## GaInMg₂ in P4/mmm, V(Ga)×, relative to the pure elements, supercell of 32 atoms
hybrid DFT (HSE06) results
remark: doubtful: it includes the strain energy of another functional's geometry
formation energy: 0.64 eV

## In₆SrBa₄ in P6̄m2, Nᵢ×, relative to the pure elements, supercell of 33 atoms
DFT (r2SCAN) results
formation energy: -0.72 eV

## Ir₃Sc₃BGe₂ in P31m, Ge(Ir)×, relative to the pure elements, supercell of 27 atoms
MACE-MPA-0 (machine-learned potential) results
formation energy: 1.51 eV

## Al₂GaPSb₂ in Cm, Sb(P)×, relative to the pure elements, supercell of 30 atoms
DFT (PBEsol) results
formation energy: 0.70 eV

## In₃Pt₂RhLa₃ in P31m, V(In)×, relative to the pure elements, supercell of 27 atoms
r²SCAN+rVV10 results
formation energy: 2.13 eV

## Nb₃TaP₄ in P1, V(Nb)× (site 3 of 4), relative to the pure elements, supercell of 32 atoms
DFT (PBEsol) results
formation energy: 4.90 eV

## Al₂Pd₈Hf in Immm, V(Pd)× (next to 2 Al, 2 Hf and 8 Pd), relative to the pure elements, supercell of 33 atoms
DFT (r2SCAN) results
formation energy: 1.40 eV

## RhV₈ in I4/mmm, Vac(V)× (next to 2 Rh and 6 V), Rh-rich limit, 27-atom supercell
DFT (PBEsol) results
formation energy: 2.82 eV

## InHS in P1̄, Liᵢ×, relative to the pure elements, supercell of 24 atoms
r²SCAN+D3(BJ) results
remark: doubtful: it includes the strain energy of another functional's geometry
formation energy: -0.66 eV

## Sn₃FeCa in I4mm, V(Sn)× (2-fold site), relative to the pure elements, supercell of 25 atoms
AM05 results
remark: doubtful: it includes the strain energy of another functional's geometry
formation energy: 1.81 eV

## V₇Ti in R3̄m, Vac(V)× (next to 1 Ti and 13 V), Ti-rich limit, 32-atom supercell
DFT (r2SCAN) results
formation energy: 2.10 eV

## Ga₃In₂P₄As in Cm, In(Ga)× (site 1 of 3), relative to the pure elements, supercell of 30 atoms
vdW-DF-C09 results
remark: doubtful: it includes the strain energy of another functional's geometry
formation energy: 0.42 eV

## GaCo₂Y₂ in P4/mbm, V(Y)×, relative to the pure elements, supercell of 30 atoms
hybrid DFT (HSE06) results
remark: doubtful: it includes the strain energy of another functional's geometry
formation energy: 2.45 eV

## AlGaSb₂ in P4̄m2, Sb(Ga)× (site 2 of 2), relative to the pure elements, supercell of 48 atoms
DFT (r2SCAN) results
formation energy: 2.18 eV

## Zn₄Cd₃Se₇ in R3, Oᵢ×, relative to the pure elements, supercell of 28 atoms
DFT (r2SCAN) results
formation energy: 0.10 eV

## AgNbTaS₄, V(Ta)× in a sheet, relative to the pure elements, supercell of 28 atoms
optB88-vdW results
remark: doubtful: it includes the strain energy of another functional's geometry
formation energy: 4.75 eV